Computed values

Task: estimate the PBEsol result for Ca-doped wurtzite ZnS with Ca on 4.17% of cation sites (stress-free, one quasi-random Zn46Ca2S48 cell) (remark: not checked against measurements).
Answer: static permittivity perpendicular to c (at fixed strain) 8.70, static permittivity along c (at fixed strain) 9.28, optical permittivity perpendicular to c 5.92 and optical permittivity along c 6.04

Task: estimate the RPBE on r2SCAN geometries result for Fe<sub>Ti</sub> in titanium carbosilicide in P6<sub>3</sub>/mmc (the lowest of the inequivalent sites).
Answer: magnetic moment of Fe 1.87 μB

Task: estimate the HISS result for a nearest-neighbor W<sub>Hf</sub>–H<sub>i</sub> pair in baddeleyite-type hafnium(IV) oxide (net spin 2 μB at charge +1 and 1 μB at charge 0, in a metastable form at charge +1) (remark: the carrier changes its orbital on the way; one vibration describes it poorly; the carrier moves to other atoms on the way, and a lower barrier may exist; such barriers missed their lab check, and real ones can be far lower).
Answer: Marcus capture barrier (electron capture at charge +1) 0.02 eV

Task: estimate the RPBE//rev-vdW-DF2 result for the reaction Pt(CH3)2(cod)(g) + CH3CH2OH(g) → Pt(s) + cod(g) + CH3CHO(g) + 2 CH4(g) (cod: 1,5-cyclooctadiene) (remark: this method missed its lab check, putting depositions too far uphill).
Answer: electronic reaction energy -1.18 eV, reaction free energy with each gas at 1 bar (200 °C) -2.76 eV, reaction free energy with each gas at 1 bar (300 °C) -3.05 eV and reaction free energy with each gas at 1 bar (400 °C) -3.34 eV

Task: estimate the harmonic transition-state theory on optB88-vdW//rev-vdW-DF2 result for the reaction Ru(C2H5)Cp(CO)2* → Ru(C2H5)(CO)2* + (Cp)* on Ru(0001) precovered with 3.1 C2H5 per nm² (1.59 nm² cell) (remark: the same calculation in rev-vdW-DF2 missed its lab check on clean surfaces' barriers; the barrier may be too high, as the path starts above the reactants' lowest state; the path may rise further; any barrier to entering the layer is left out; only an estimate, as no saddle converged; may be too fast, as any rise to the separated fragments isn't counted).
Answer: log10 of the reaction probability per collision from the gas (300 °C, if the layer doesn't block it) 0.0

Task: estimate the DD-PBE0 on HSE06 geometries result for Mn<sub>Ge</sub> in rutile germanium(IV) oxide in P4<sub>2</sub>/mnm (charge 0, spin 3/2, about D2h symmetry, nucleus: O with 3 Ge at 1.87 to 1.91 Å, 3.45 Å from the atom with the most spin, mean of 4 alike).
Answer: isotropic ¹⁷O hyperfine coupling a -1.33 MHz, axial ¹⁷O hyperfine coupling b (A∥ = a + 2b) -0.34 MHz, quadrupole coupling eQVzz/h of ¹⁷O 7.99 MHz and net spin on the atom (in its Voronoi cell) 0.004 electrons

Task: estimate the r2SCAN on HSE06 geometries result for Sc<sub>Si</sub> in 4H-carborundum (4H polytype, charge 0, spin 1/2, on the quasi-cubic site of Si, about Cs symmetry, nucleus: Sc with 4 C at 2.10 to 2.16 Å, part of the defect, 2.16 Å from the atom with the most spin) (remark: not checked against measurements).
Answer: quadrupole coupling eQVzz/h of ⁴⁵Sc -12.7 MHz

Q: What does r2SCAN+rVV10 on rescaled r2SCAN geometries give for S bound to the Mo vacancy in trimolybdenum silicide in Pm-3n (remark: not checked against measurements)?
A: The log10 of the vacancies per host atom needed to trap half of the S (100 °C) is -80.4, the log10 of the vacancies per host atom needed to trap half of the S (400 °C) is -44.7 and the log10 of the vacancies per host atom needed to trap half of the S (800 °C) is -28.1.

Task: estimate the r2SCAN result for dissolved Au in Zr in P63/mmc (remark: this method missed its lab check on differences between solutes).
Answer: equilibrium activation energy of diffusion by vacancies, from its most stable site 3.06 eV

Q: What does r2SCAN on HSE06 geometries give for a nearest-neighbor Hf<sub>Si</sub>–Cu<sub>i</sub> pair in quartz (silicon(IV) oxide) in P3<sub>2</sub>21 (charge +2, spin 1/2, about C1 symmetry, nucleus: Cu with 4 O at 1.89 to 2.24 Å, part of the defect and with the most spin) (remark: not checked against measurements)?
A: The quadrupole coupling eQVzz/h of ⁶³Cu is -67.4 MHz.

Task: estimate the r2SCAN+rVV10 result for a surface Br atom (bonded to In of the adsorbate; 3.0 Å above the adsorbate-free surface's top heavy atom) beside reacted InMe3 (split into C2H6BrIn (with Br from the slab, with no bond to the surface) and CH3 (on Si)) on Si(100)-(2×1) with the dangling bond of every dimer atom saturated by one Br (coverage 0.85 per nm²) (remark: other products may be lower).
Answer: bond length Br-In (to the adsorbate) 2.54 Å

Task: estimate the rev-vdW-DF2 result for the reaction HfF2* → HfF* + F* on Si-terminated HfSi(210) (axes b < c < a) (remark: this method missed its lab check; the barrier may be too low, as DFT didn't follow the whole path).
Answer: activation barrier from the adsorbed reactant 1.61 eV

Q: What does HSE06 give for Cu<sub>Al</sub> in alpha-aluminum(III) oxide in R-3c (net spin 1 μB at charge +1 and 2 μB at charge 0) (remark: such values missed their lab check)?
A: The effective phonon energy (charge +1, along the +1/0 configuration coordinate) is 60 meV, the relaxation energy (charge 0, from the geometry of charge +1) is 0.95 eV, the Huang Rhys factor (charge 0, from the geometry of charge +1) is 12, the effective phonon energy (charge 0, along the +1/0 configuration coordinate) is 65 meV and the emission width at 0 K (electron capture at charge +1) is 0.68 eV.

Task: estimate the r2SCAN+rVV10//rev-vdW-DF2 result for the reaction CH2C(CH)N* → CH2CN* + CH* on Al/Cu-terminated η2-CuAl(001) (axes b < c < a) (remark: not checked against measurements; the surface itself rearranges).
Answer: reaction energy (each species adsorbed separately) -0.32 eV

Q: What does r2SCAN on HSE06 geometries give for a nearest-neighbor Hf<sub>Zr</sub>–Nb<sub>Zr</sub> pair in baddeleyite (zirconium(IV) oxide) (charge -1, spin 1, about C1 symmetry, nucleus: Nb with 7 O at 2.11 to 2.28 Å, part of the defect and with the most spin)?
A: The net spin on the atom (in its Voronoi cell) is 1.393 electrons.

Task: estimate the ωB97M-V/SMD//B3LYP-D4 result for the aqueous-phase peracetic acid oxidation of the Ge-Sn bond in a GeH<sub>2</sub>(OH)-SnH<sub>3</sub> cluster representing GeSn (3 further explicit waters, etchant at 1 mol/L, one-step oxidation) (remark: this method missed its lab check).
Answer: log10 of the Eyring rate per bond in s⁻¹ (25 °C, 1 mol/L of etchant) -7.2 and log10 of the second-order Eyring rate constant per bond in L mol⁻¹ s⁻¹ (25 °C, dilute limit) -7.2

Q: What does r2SCAN+rVV10 give for the band of the bend of NH bonded to two Si (the highest in wavenumber of 3 such; one mode per cell) at the reacting site after the step N-H* + Si(nPr)Cl3 → N-Si(nPr)Cl2* + HCl on β-Si<sub>3</sub>N<sub>4</sub>(0001) surface terminated with 6.0 NH<sub>2</sub> and 6.0 NH per nm² (1.5 nm² cell) (remark: not checked against measurements; the product may have lower forms)?
A: The infrared intensity (per cell, field normal to the surface) is 92 km/mol.

Q: What does RPBE//r2SCAN+rVV10 give for the reaction Co(NMe3)* + 2 Cl* → CoCl2(NMe3)(g) at the added Co atom (originally bonded to 4 Cl) on CoCl<sub>2</sub>(10-14) with a single extra CoCl<sub>2</sub> formula unit (1.49 nm² cell) (remark: not checked against measurements; its electronic state is in doubt)?
A: The desorption energy of the etch product is 0.49 eV.

Task: estimate the PBE0-D3(BJ)/SMD//B3LYP-D4 result for the wet-etch step in which aqueous F⁻ breaks the Ge-O bond of Ge(OH)<sub>3</sub>-OSiH<sub>3</sub> (cluster model for SiGe oxide) (1 further explicit water, etchant at 1 mol/L, associative path) (remark: this method missed its lab check; the change with temperature is unreliable; with so few waters the barrier may be far off).
Answer: log10 of the Eyring rate per bond in s⁻¹ (80 °C, 1 mol/L of etchant) 5.2

Task: estimate the optB86b-vdW on r2SCAN geometries result for Na<sub>i</sub> in tantalum(III) nitride in P-62m (remark: not checked against measurements; may not be converged with the cell's size).
Answer: solution energy (against bulk Na) 9.40 eV

Q: What does HSE06 give for missing O atom near the interface of a HfO<sub>2</sub> film on GaAs(110) (5.4 Å into the amorphous HfO2 from interface 1, the upper (110) face of GaAs against HfO2, at a site bonded to 3 Hf, Fermi level at the VBM of GaAs, against O2 molecules) (remark: one site in one model; not converged with the cell's size; a lower structure may be missing; not checked against measurements)?
A: The formation energy (charge +2) is 4.29 eV.

Task: estimate the r2SCAN + T-matrix result for O<sub>C</sub> in diamond (carbon) (neutral, 2 unpaired electrons) (remark: not checked against measurements; leaves out scattering by the defect's spin or reorientation).
Answer: lowest resonant phonon-scattering frequency (sharp or broad, from the scattering phase shifts) 13 THz

Q: What does r2SCAN give for Ca on B's site in cubic BAs in F-43m?
A: The Bader charge of the Ca atom (defect charge +1) is 1.24 e, the Bader charge of the Ca atom (defect charge 0) is 1.24 e and the Bader charge of the Ca atom (defect charge -1) is 1.24 e.

Task: estimate the r2SCAN+rVV10//rev-vdW-DF2 result for the reaction Rh(EtCp)(chd)* → Rh(chd)* + (EtCp)* on Rh(111) precovered with 5.7 NH per nm² (1.57 nm² cell, chd: 1,3-cyclohexadiene) (remark: the same calculation in rev-vdW-DF2 missed its lab check on clean surfaces' barriers; the clean surface's value is doubtful; DFT didn't follow the whole path; the slab's lower magnetic state isn't used; it binds differently on the clean surface).
Answer: energy of the transition state less that on the clean surface, both relative to the gas 2.30 eV

Q: What does RPBE on r2SCAN geometries give for Sc<sub>Si</sub> in cobalt disilicide in Fm-3m (rich limits set by the pure elements or spontaneous vacancies, ignoring other compounds) (remark: not checked against measurements)?
A: The solution energy (Co-rich, Sc from bulk Sc) is -0.13 eV and the solution energy (Si-rich, Sc from bulk Sc) is 0.49 eV.

Task: estimate the r2SCAN+rVV10 result for a parallel-plate capacitor of wurtzite-type Al<sub>0.67</sub>Sc<sub>0.33</sub>N(0001) with both Mo(110) plates grounded (8 cation planes thick, ordered alloy with zigzag chains of the rarer cation, bcc Mo strained to fit the film, single domain, with In in place of all the outermost cations at its top interface, polarized away from the top interface, at the interface that the polarization points away from) (remark: not checked against measurements; an interface reacted).
Answer: distance from the film's outermost cations to the electrode's first plane 3.25 Å, buckling of the electrode's first plane 0.65 Å, Bader charge of the nearer half of the electrode 10.34 e/nm², mean Bader charge of the film's outermost N -1.26 e and greatest height of the film's N beyond its outermost cations 3.24 Å

Q: What does optB88-vdW//rev-vdW-DF2 give for the reaction SiH3CH3* → CH3* + SiH3* on Co/Si-terminated CoSi(100) precovered with 3.2 Me-amd per nm² (1.56 nm² cell, Me-amd: N,N'-dimethylacetamidinate) (remark: the same calculation in rev-vdW-DF2 missed its lab check on clean surfaces' barriers; it may split as it lands; the layer has a lower arrangement that the search missed)?
A: The activation barrier from the adsorbed reactant is 1.42 eV.

Q: What does HSE06 on r2SCAN geometries give for substitutionally Ga-doped MgZnO<sub>2</sub> (Pmc21, 12.5% of Zn sites, 2.6×10²¹ cm⁻³) (ordered alloy, periodic array of neutral dopants, at the undoped r2SCAN lattice, no spin-orbit coupling) (remark: this method missed its lab check)?
A: The rise of the absorption edge (undoped host with as many electrons in rigid bands) is 1.617 eV, the optical effective mass (undoped host with as many electrons in rigid bands) is 0.575 m_e and the unscreened plasma energy (undoped host with as many electrons in rigid bands) is 2.52 eV.

Task: estimate the r2SCAN+rVV10 result for the band of the bend of NH bonded to Al and Si (one mode per cell) at the reacting site after the step N-H* + SiMe3(NMe2) → N-SiMe3* + HNMe2 on saturated AlN(10-10) with one Al–NH<sub>2</sub> bond per topmost Al and one N–H bond per topmost N (0.9 nm² cell) (remark: not checked against measurements; the product may have lower forms).
Answer: infrared intensity (per cell, field normal to the surface) 46 km/mol

Q: What does RPBE give for a 4-atom tin nucleus on the clean ZrN(100) surface (lowest form found, unreacted with the surface) (remark: the same calculation in r2SCAN+rVV10 missed its lab check)?
A: The binding energy per atom against isolated adatoms (positive if bound) is -0.10 eV, the binding energy per atom against free atoms (positive if bound) is 2.74 eV and the energy to split into adsorbed clusters of 2 and 2 atoms is -0.21 eV.

Q: What does r2SCAN+rVV10 give for hexagonal 2H-MoTe<sub>2</sub> (P63/mmc) with Te sites 2.08% occupied by Br (5.4×10²⁰ dopants/cm³) (bulk layered crystal, periodic array of neutral dopants, at the undoped r2SCAN+rVV10 lattice, a competing form, site symmetry 3m) (remark: not checked against measurements)?
A: The energy relative to the preferred form with site symmetry m is 0.04 eV, the mean nearest-neighbor distance of Br is 2.628 Å and the displacement of Br from the lattice site is 0.13 Å.

Q: What does RPBE ΔSCF on r2SCAN+rVV10 geometries give for a Zn atom (bonded to 2 C, and to 2 Ni and Si of the surface) of intact adsorbed ZnEt2 on clean NiSi(010) slab (Miller indices referred to the Pnma cell with b shortest) (coverage 0.44 per nm²) (remark: its lab check passed, but had no case like this; the thin slab distorts; the surface is metastable, as it has a lower form; its calibration, in a metal, may not carry over; at best metastable, as a reacted form is lower)?
A: The core-level Zn 2p3/2 binding energy (from the Fermi level, calibrated to one measured line) is 1021.39 eV.